formula & system & method & remark & harmonic normal-mode frequency [cm^-1] \\
\hline
α-cristobalite SiO2(101) with 4.9 single silanols per nm² & gain peak (mostly the bend of OH bonded to Hf and Si) in the infrared difference spectrum (after less before, reacting groups only, field normal to the surface, 20 cm-1 line width) of the step O-HfCl3* + iPrOH → O-HfCl2(OiPr)* + HCl (earlier: HfCl4 binds at O-H and loses Cl as HCl), 1.6 nm² cell & r2SCAN+rVV10 & such values missed their lab check in r2SCAN+rVV10; the product may have lower forms & 1101 \\